DFT results

formula & space group & system & theory & remark & result & measured \\
\hline
MgGeP2 & I-42d, tetragonal & biaxially strained by +1% in the (100) plane & HISS+SOC & - & calculated band gap 2.4 eV & unstrained MgGeP2 (sphalerite, F-43m): band gap = 2.0 eV \\
Hf2SiO & P6_3/mmc, hexagonal & biaxially strained by +1% in the (0001) plane & HSE06 hybrid DFT & - & density of states within about 0.2 eV of the Fermi level 0.260 states/eV per atom; energy relative to the unstrained cell 2.357 meV/atom; mean in-plane stress, positive in tension 2.537 GPa & - \\
Mg4SeTe3 & R3m & -1.6% biaxial strain in the (0001) plane & PBEsol+D3 & - & volume 31 Å³ per atom & - \\
kesterite CuAgZnSnS4 & - & - & r2SCAN+D3(BJ)-ATM & - & volume 21 Å³ per atom & - \\
TaW2CN2 & C2, monoclinic & at a pressure of 5 GPa & DFT (PBEsol) & - & density of states within about 0.2 eV of the Fermi level 0.305 states/eV per atom & - \\
Zn4Si & Im-3m, cubic & - & HSE06 hybrid DFT & - & volume 19 Å³ per atom & - \\
AlB3N4 & P-43m & +3% uniaxial strain along [111] & GFN1-xTB (tight binding) & - & calculated band gap 4.9 eV & - \\
BaYSe2F & P4/mmm & - & PET-MAD-S 1.6+D3(BJ) (machine-learned potential) & - & volume 27 Å³ per atom & - \\
Ga5P3Sb2 & R3m & +3% biaxial strain in the (11-20) plane & HSE06 hybrid DFT & - & volume 25 Å³ per atom & - \\
3R-MoSe2 & R3m, rhombohedral & uniaxially strained by +1.5% along [1-100], zero transverse strain & rVV10 & - & lowest optical phonon at the zone centre (negative if imaginary) 156.0 cm⁻¹ & - \\
MgCu2SiSTe3 & Cm, monoclinic & - & DFT (PBEsol) & - & calculated smallest direct gap 0.811 eV & - \\
Ga2In2Te5Se & Cm, monoclinic & - & DFT-LDA & doubtful: it includes the strain energy of another functional's geometry & energy of formation -0.3 eV per atom & - \\
Hg2B & P-3m1, trigonal & - & OFR2 & - & density of states within about 0.2 eV of the Fermi level 0.337 states/eV per atom & - \\
ScGaAlN3 & I4mm, tetragonal & ε_[001] = -0.8%, uniaxial & PBE0 & - & calculated smallest direct gap 2.738 eV & - \\
Cd3ZnSe3Te & Pm & -2.4% biaxial strain in the (010) plane, other dimensions held & HSE06 hybrid DFT & - & mean distance to the nearest neighbour 2.549 Å; shortest distance from Cd to its first shell of neighbours 2.615 Å; longest distance from Cd to its first shell of neighbours 2.782 Å & - \\
ZrRhAl2 & P4/mmm, tetragonal & - & SCAN & - & volume 16 Å³ per atom & - \\
AuAg & Pmma, orthorhombic & - & DFT (PBEsol) & - & volume 17 Å³ per atom & - \\
Pt & Fm-3m & +2.25% biaxial strain in the (111) plane, other dimensions held & LDA (VWN) & - & resistivity times mean free path, ρλ (in the basal plane) 3.829 10⁻¹⁶ Ω m²; resistivity times mean free path, ρλ (along c) 3.347 10⁻¹⁶ Ω m² & - \\
Cd3Zn2STe4 & Cm, monoclinic & - & r2SCAN meta-GGA & - & lattice constant a 14.61 Å; lattice constant b 4.408 Å; lattice constant c 10.79 Å; density 5.539 g/cm³; mean distance to the nearest neighbour 2.607 Å; β of the conventional cell 119.4 ° & - \\
In5GaAs2Sb4 & C2, monoclinic & - & DFT-LDA & - & volume 31 Å³ per atom & - \\
Mg2CdZn3Te6 & P3m1, trigonal & - & r2SCAN+D4 & - & hole mass (harmonic mean over directions) 0.362 m_e & - \\
Al3NP2 & P6_3mc, hexagonal & - & DFT (PBEsol) & - & energy of formation -0.6 eV per atom & - \\
Ga2PSb & R3m & - & MACE-MPA-0 (machine-learned potential) & - & lowest optical phonon at the zone centre (negative if imaginary) 38.21 cm⁻¹ & - \\
elpasolite Cs2AgInCl6 & - & - & B1WC & - & calculated band gap 2.2 eV & - \\
SiC & P-6m2, hexagonal & ε_[0001] = -1%, uniaxial & rev-vdW-DF2 & - & calculated band gap 1.5 eV & unstrained SiC (4H, P63mc): band gap = 3.23 eV (300 K) \\
MnTiF6 & Fm-3m, cubic & ε_[111] = +2%, uniaxial & HSE06 hybrid DFT & - & calculated band gap 4.0 eV & - \\
ScLuTe3 & Cmc21 & - & r2SCAN+D3(BJ) & - & lowest optical phonon at the zone centre (negative if imaginary) 40.84 cm⁻¹ & - \\
RbLiTlSb & R3m & - & DFT (PBEsol) & - & elastic Debye temperature 139.5 K & - \\
In4GaAs5 & Imm2, orthorhombic & ε_[100] = -1%, uniaxial & r2SCAN+D3(BJ)-ATM+SOC & doubtful: the gap is so narrow that the bands may be crossed or inverted & calculated band gap 0.0 eV & Ga0.2In0.8As (alloy, F-43m): band gap = 0.51 eV (film, 300 K, direct, epitaxial single crystal on (100) GaAs, n = 1e17 to 1e18 cm-3, electroreflectance) \\
MgZnIn4O8 & F-43m, cubic & ε_[111] = -0.75%, uniaxial & r2SCAN meta-GGA & - & lowest optical phonon at the zone centre (negative if imaginary) 81.95 cm⁻¹; mean lattice thermal conductivity at 300 K 18.52 W/(m K); lattice thermal conductivity across the c axis at 300 K 18.55 W/(m K); lattice thermal conductivity along the c axis at 300 K 18.44 W/(m K); mean lattice thermal conductivity at 300 K with a single isotope of each element 18.63 W/(m K) & - \\
defect chalcopyrite ZnGa2S4 & - & - & r2SCAN meta-GGA & - & lattice constant a 5.307 Å; lattice constant c 10.39 Å; density 3.781 g/cm³; mean distance to the nearest neighbour 2.292 Å & a = 5.274, c = 10.44 Å (defect chalcopyrite, 298 K, structure assignment uncertain), density = 3.8 g/cm³ (thiogallate) \\
AlPd2Ga & Cmcm, orthorhombic & - & HSE06 hybrid DFT & - & volume 14 Å³ per atom & - \\